Calculated properties

In2Ga2Te3Se3 (Cm) was studied in PBEsol+D3 (remark: doubtful: it includes the strain energy of another functional's geometry), where its mixing energy relative to InGaSe₃ and InGaTe₃ in the Cmc21 structure equals 21.61 meV per atom.